Calculated properties

crystal  system  method  remark  result
amorphous oxide of Ga and Zn in the atomic ratio 1:2  O atom (bonded to 2 Ga and 1 Zn; 3.68 Å from the defect) at interstitial H (charge -1; as a hydroxyl; nearest metals Zn at 2.3 Å, Zn at 2.4 Å, Zn at 2.4 Å, Zn at 2.7 Å and Ga at 2.9 Å)  HSE06 on r²SCAN geometries  such values missed their lab check; a learned potential made the glass; it may ionize in a larger cell; metals trap two of the electrons, and in HSE06 such forms are almost never as stable as charge +1; includes a lasting rearrangement of the glass  ¹⁷O NMR quadrupolar coupling parameter C_Q 5.08 MHz
In-Ga-Zn oxide (amorphous, 2:1:3 metal atomic ratio)  O atom (bonded to 3 In and 1 Zn at 2.09 to 2.32 Å), undefected host, quenched structure no. 6  DFT (r2SCAN)  such values missed their lab check; a learned potential made the glass  ¹⁷O NMR quadrupolar coupling parameter C_Q -2.68 MHz; η_Q 0.29
amorphous oxide of Ga and Zn in the atomic ratio 5:1  O atom (bonded to 3 Ga; 2.43 Å from the defect) at interstitial H (charge -1; as H on metal; nearest metals Ga at 1.6 Å, Ga at 2.3 Å, Ga at 2.8 Å, Ga at 2.9 Å and Zn at 3.0 Å)  DFT (r2SCAN)  such values missed their lab check; a learned potential made the glass; usually not the lowest form at this charge  ¹⁷O NMR quadrupolar coupling parameter C_Q 5.50 MHz; η_Q 0.74
amorphous InGaZnO₄ generated with a cooling rate of 3 K/ps  O atom (bonded to 1 In and 2 Ga; 3.63 Å from the defect) at an O vacancy holding one H (charge -1; as H on metal; the missing O was bonded to 1 In, 1 Ga and 1 Zn; nearest metals Ga at 1.6 Å, In at 1.9 Å, Zn at 1.9 Å, Ga at 3.2 Å and In at 3.5 Å)  HSE06 on r²SCAN geometries  such values missed their lab check; a learned potential made the glass; metals trap two of the electrons, and in HSE06 such forms are almost never as stable as charge +1; includes a lasting rearrangement of the glass  ¹⁷O NMR quadrupolar coupling parameter C_Q 5.95 MHz